Computed values

Q: What does DFT-PBEsol give for Zn3CdO2SeS (P1)?
A: The longitudinal speed of sound in a polycrystal is 4.840 km/s, the transverse speed of sound in a polycrystal is 2.230 km/s and the elastic Debye temperature is 292.6 K.

Q: What does DFT-PBEsol give for CsRbIBr (Imm2)?
A: The longitudinal speed of sound in a polycrystal is 2.176 km/s, the transverse speed of sound in a polycrystal is 1.155 km/s and the elastic Debye temperature is 106.3 K.

Task: estimate the DFT-PBEsol result for Y3SeS2F3 (R32).
Answer: longitudinal speed of sound in a polycrystal 5.823 km/s, transverse speed of sound in a polycrystal 3.131 km/s and elastic Debye temperature 405.9 K

Q: What does DFT-PBEsol give for Al6P3SbAs2 (Cm)?
A: The longitudinal speed of sound in a polycrystal is 6.234 km/s, the transverse speed of sound in a polycrystal is 3.447 km/s and the elastic Debye temperature is 404.9 K.